DFT (PBEsol) gives Pt(111) slab with 3% in-plane biaxial tensile strain a workfunction of 5.74 eV.
DFT (r2SCAN) predicts that the (1 1 0) face of TaN (tantalum(III) nitride) (Fm3̄m, no. 225) (15.5 Å slab, a cut that shares one atomic plane's atoms between the two sides, with N outermost on one side and Ta on the other, reconstructed in a cell of 3.11 × 8.79 Å) (remark: in r2SCAN the structure is unstable, or nearly so, even before it's strained; may depend on the slab's thickness; r2SCAN probably overstates the clean faces' magnetism; the clean faces are a reconstruction, which may need heat to form; the slab may have begun to change phase, so it may depend on the thickness; the slab has begun to turn into another phase) has a workfunction (on the side cut with N outermost) of 5.38 eV and a workfunction (on the side cut with Ta outermost) of 3.81 eV.
r2SCAN+rVV10 on rescaled PBEsol geometries gives the (13 11 1̄) facet of Rh (elemental rhodium) (Fm3̄m, no. 225) (unreconstructed (110) vicinal) (remark: not checked against measurements; run without spin, though a magnetic state lies lower) a workfunction of 4.62 eV.
As measured, Sc (hcp, P63/mmc) has a work function of 3.5 eV. DFT (r2SCAN) gives the (011̄2) face of Sc (scandium) (P6₃/mmc, no. 194) (15.4 Å thick slab, relaxed (1×1) surface, cleaved between atomic layers 1.29 Å apart) (remark: a lower, probably false magnetic state was set aside) a workfunction of 3.00 eV.
DFT (r2SCAN) gives cleavage fracture on a (111) plane decorated with As_Ir substitutional defects in Ir (iridium) (Fm3̄m, no. 225) (As at the cleaved surface after relaxation, As areal density 3.91 nm⁻², i.e. 1 per 4 in-plane primitive cells, uncharged cell, interlayer spacing 2.22 Å at the cut) a workfunction (of the face with As) of 5.07 eV.
In the lab, Re (hcp, P63/mmc) shows a work function of 5.5 eV ((0001) face, highest reported value). DFT (r2SCAN) predicts that the (0001) face of Re (rhenium) (P6₃/mmc, no. 194) (17.8 Å thick slab, relaxed (1×1) surface, cleaved between atomic layers 2.23 Å apart) (remark: in r2SCAN the structure is unstable, or nearly so, even before it's strained; may depend on the slab's thickness) has a workfunction of 4.98 eV.
DFT (r2SCAN) gives the (0001) face of IrAl₃ (P6₃/mmc, no. 194) (Na₃As-type, stepped cut, 15.5 Å slab, 8.53 × 8.53 Å cell with a 60° angle) (remark: r2SCAN probably overstates the clean faces' magnetism; may depend on the slab's thickness) a workfunction (the lower of its 2 distinct values) of 3.78 eV and a workfunction (the higher of its 2 distinct values) of 4.75 eV.
DFT (r2SCAN) gives cleavage fracture on a (0001) plane decorated with Te_Ru substitutional defects in Ru (elemental ruthenium) (P6₃/mmc, no. 194) (Te at the cleaved surface after relaxation, Te areal density 3.95 nm⁻², i.e. 1 per 4 in-plane primitive cells, uncharged cell, interlayer spacing 2.13 Å at the cut) a workfunction (of the face with Te) of 4.62 eV.
In the lab, TiN (Fm-3m) shows a work function of 4.5 eV (approximate value). RPBE on rescaled PBEsol geometries predicts that the (2 4 3) face of TiN (titanium(III) nitride) (Fm3̄m, no. 225) (stepped surface vicinal to Ti-ended (111), unreconstructed, first excited edge termination in PBEsol at mid-range μ, 2-fold coordinated Ti as least-coordinated atom, stoichiometric edge) (remark: not checked against measurements) has a workfunction of 3.72 eV.
DFT (r2SCAN) gives cleavage through a sheet of Sc on Cu sites in the (100) plane of Cu (Fm-3m) (3.92 Sc per nm² or 1 per 4 primitive cells of the plane, neutral cell, cut between atomic planes 1.79 Å apart, with Sc on the relaxed surface after cleaving) a workfunction (of the face with Sc) of 3.41 eV.
When Mo2C (phase not stated) is measured, the work function is 4.74 eV. DFT (r2SCAN) gives the (001) surface of Mo2C (Pbcn) (ζ-Fe2N-type structure, axes a < c < b, 15.6 Å slab, relaxed in the 1×1 cell, a cut that shares one atomic plane's atoms between the two sides, with C outermost on both sides) a workfunction of 5.05 eV.
As measured, Co (fcc, Fm-3m) has a work function of 5 eV. r2SCAN+rVV10 on rescaled PBEsol geometries predicts that the (4 0 1) face of Co (cobalt metal) (Fm3̄m, no. 225) (unreconstructed (100) vicinal) (remark: not checked against measurements) has a workfunction of 4.31 eV.
DFT (PBEsol) predicts that Cr-doped Al(111) with 0.25 ML Cr substituted in the surface layer (remark: the added element's arrangement is assumed) has a workfunction of 4.18 eV.
DFT (r2SCAN) predicts that cleavage fracture on a (111) plane decorated with Ga_Si substitutional defects in CoSi₂ (cobalt disilicide) (Fm3̄m, no. 225) (C1 fluorite type, Ga density 2.05 nm⁻² (1/4 planar primitive cells), cell kept neutral, split between atomic planes 1.53 Å apart, Si as the outermost layer on each side, Ga ending up on the relaxed post-cleavage surface) has a workfunction (of the face with Ga) of 5.00 eV.
When W (Im-3m) is measured, the work function is 4.38 eV (mean of literature values, contact potential). DFT (PBEsol) gives the (5 2 3) face of W (wolfram) (Im3̄m, no. 229) (unreconstructed (211) vicinal) (remark: not checked against measurements) a workfunction of 4.46 eV.
RPBE on rescaled PBEsol geometries predicts that the (5 4 3̄) facet of WSi₂ (tungsten silicide) (C11b-type, unreconstructed (110)-vicinal surface) (remark: not checked against measurements) has a workfunction of 4.18 eV.